Within rev-vdW-DF2, an adsorbed Pd4 cluster on the basal plane of monolayer 1T-HfS₂ (lowest-lying isomer found, unreacted with the support) (remark: the same calculation in r2SCAN+rVV10 missed its lab check) is found to have a binding energy per atom against isolated adatoms (positive if bound) of -0.27 eV, an energy to detach one atom as an isolated adatom of -0.52 eV, an energy per atom relative to the bulk metal of 0.90 eV and a binding energy per atom against free atoms (positive if bound) of 3.13 eV.
Within LAK ΔSCF on r2SCAN geometries, a Ga atom (with a share of the trapped electrons; neighbours O at 1.89, 1.94 and 1.95 Å; nearest metal In at 2.81 Å; 1.81 Å from the defect) at an O vacancy with one H 3.9 Å away (charge -1; as H on metal; the missing O was bonded to 1 In, 2 Ga and 1 Zn; the metals nearest to the vacant site are Ga at 1.8 Å, In at 2.0 Å, In at 2.2 Å, Zn at 2.5 Å and In at 3.2 Å) in amorphous mixed oxide of indium, gallium and zinc in the atomic proportions 1:2:1 (remark: not checked against measurements; a learned potential made the glass; the structure isn't a minimum in HSE06; metals trap two of the electrons, and in HSE06 such forms are almost never as stable as charge +1; without the cell's charged background, about 0.2 eV higher per unit of positive charge) is found to have a core-level Ga 2p binding-energy shift (relative to its element's mean in the defect-free film) of -0.83 eV.
Within DFT-LDA, a bilayer of GaSe-type GaInTe2 (Te-In-Ga-Te from the bottom) on GaSe-type GaInTe2 (Te-Ga-In-Te from the bottom) sliding from AbbA BccB to AbbA CaaC stacking (stacking listed bottom to top, anions in uppercase) (remark: not checked against measurements) is found to have an energy of a shear domain wall (Frenkel-Kontorova model) of 0.739 eV/nm, an energy of a tensile domain wall (Frenkel-Kontorova model) of 1.205 eV/nm and a width of a tensile domain wall (Frenkel-Kontorova model) of 5.51 nm.
Within RPBE, CdS (P63mc) (wurtzite structure, in shear on (0001) along [1-100], other stresses relaxed) is found to have a true shear stress (at 21% shear strain) of 2.69 GPa, a true shear stress (at 24.5% shear strain) of 2.96 GPa, a true shear stress (at 28% shear strain) of 3.14 GPa, a true shear stress (at 31.5% shear strain) of 3.23 GPa and a true shear stress (at 35% shear strain) of 3.12 GPa.
Within binary-encounter-Bethe (BEB) theory on G0W0 levels//ωB97X-D3(BJ), gaseous Ge(SMe)4 (name: tetrakis(methanethiolato)germane) (remark: this method missed its lab check) is found to have a peak total electron-impact ionization cross section of 32.8 Å².
WF6 adsorbed on hydroxylated α-Al2O3(1-102), with 4.1 terminal OH and 4.1 bridging OH per nm² (coverage 0.82 per nm², intact) was studied in r2SCAN+rVV10 (remark: not checked against measurements; a bond of the surface opens), where its adsorption energy (negative if bound) equals -2.76 eV.
one In_N substitutional defect at 2.4 Å depth under the ε-TaN(101̄1) surface with N termination was studied in BEEF-vdW on rescaled rev-vdW-DF2 geometries (remark: the same calculation in rev-vdW-DF2 missed its lab check on pure metals; metastable, as a structure with a displaced host atom lies over 1 eV lower; reference state: metastable, as a structure with a displaced host atom lies over 1 eV lower), where its segregation energy (from the like site 4.8 Å deep, negative if this site is favored) equals -0.98 eV.
Within rev-vdW-DF2//r2SCAN+rVV10, the reaction Hf(acnac)2* + F* + Hacnac(g) → Hf(acnac)3* + HF(g) (acnac = 4-iminopent-2-en-2-olate) at a top Hf atom (originally bonded to 6 F) on HfF₄(100) surface (A = 1.52 nm² per surface cell) (remark: not checked against measurements; a state may be metastable) is found to have a reaction energy of the ligand's uptake of 1.17 eV.